DFT results

As9F [P-3, no. 147] by r2SCAN+rVV10 -> volume 29.6 Å³ per atom
Rb3SmSb2 [Ibam, no. 72] by the free ion's multiplets -> free f ion's effective moment at 300 K 1.6 μB
Co3Ni4B3 (20-21) surface [P6_3mc, no. 186] by PBEsol -> surface energy 2.87 J/m²
CoPd2HfO6 [C2/m, no. 12] by r2SCAN+U -> net moment 0.00 μB per atom
La2ZnZrO6 [Cmc2_1, no. 36] by r2SCAN+rVV10 -> net moment 0.00 μB per atom
La2HfO5 [Pnma, no. 62] by r²SCAN -> density 6.79 g/cm³, energy above competing phases 30 meV/atom, cohesive energy 7.32 eV/atom
TiNb2O5 [P-1, no. 2] by r2SCAN+U -> energy of formation -2.84 eV per atom
Hf2Ni5N [Pmma, no. 51] by r²SCAN -> energy of formation -0.65 eV per atom
PtAlNbO6 [P312, no. 149] by r²SCAN -> calculated band gap 1.11 eV
Cs4(OCN)Cl3 [I4mm, no. 107] by r²SCAN -> density 3.67 g/cm³, energy above competing phases 40 meV/atom, cohesive energy 3.94 eV/atom
CoOF [P2_1/m, no. 11] by r2SCAN+U+rVV10 -> volume 10.1 Å³ per atom
CuCoInO4 [Imma] by r2SCAN+U -> density 6.54 g/cm³, energy above competing phases 110 meV/atom
Cr2IrSe5 [P21/m] by r2SCAN+rVV10 -> net moment 0.00 μB per atom
Au2P7 [C2/m], no spin by r2SCAN+rVV10 -> volume 19.7 Å³ per atom
MgZnNiPtS4 [P42nm] by r²SCAN -> net moment 0.00 μB per atom
RuAl2Si [Pna21] by r²SCAN -> density 5.06 g/cm³, energy above competing phases 137 meV/atom, cohesive energy 4.98 eV/atom, states at Fermi level 0.26 per eV per atom
Ti13Ga3B20 [P-6m2, no. 187] by r²SCAN -> net moment 0.00 μB per atom
Sr2RuO5 [Pnma, no. 62] by r²SCAN -> lead of the best altermagnetic order over the best other -12.3 meV per magnetic atom
Mo5Si2 [Pm, no. 6] by r²SCAN -> volume 14.6 Å³ per atom
TiMnSi [Pnma, no. 62], j: 0.7, double counting: fixed, bands: pbesol, kelvin: 600 by PBEsol+DMFT at 600 K with J = 0.7 eV and a fixed double counting -> magnetic ions' share of the states at the poorer edge of the gap by DMFT, taken as 0 if there is no gap or a wide band sets it 0.00 %
CsRe4O12 [Im-3m, no. 229] by r²SCAN -> net moment 0.00 μB per atom
FePdAs [I-4m2, no. 119] by r²SCAN -> largest atomic moment 2.98 μB, magnetisation 0.00 T, size of the spin polarisation at Fermi level 0.00 %, lead of parallel spins over the best other order -252.9 meV per magnetic atom
CuIn2Ge2N5 [Pmmm] by r²SCAN -> density 6.49 g/cm³, energy above competing phases 323 meV/atom, cohesive energy 3.83 eV/atom, states at Fermi level 0.16 per eV per atom
CaSn(CO3)2 [R-3, no. 148] by r²SCAN -> energy of formation -1.87 eV per atom
ZrCoNi2P [I4/mmm, no. 139] by r2SCAN+rVV10 -> density 7.62 g/cm³, energy above competing phases 153 meV/atom, cohesive energy 5.49 eV/atom, states at Fermi level 0.41 per eV per atom
La2Rh3C2 [P2/m, no. 10] by r²SCAN -> net moment 0.00 μB per atom
Nb4Si3 [C2/c] by r²SCAN -> energy of formation -0.67 eV per atom
Cs3RbPb2Sn2 [C2, no. 5] by r2SCAN+rVV10 -> shear modulus 5 GPa, Young's modulus 13 GPa
SnSbTe [P-3m1] by r2SCAN+rVV10 -> energy of formation -0.10 eV per atom
Bi2NbO5 [P-1] by r2SCAN+rVV10 -> calculated band gap 0.00 eV
Ba(O2)3 [C2/c, no. 15] by r²SCAN -> bulk modulus 25 GPa
Mo3CoP4 [Pm, no. 6] by r2SCAN+rVV10 -> net moment 0.00 μB per atom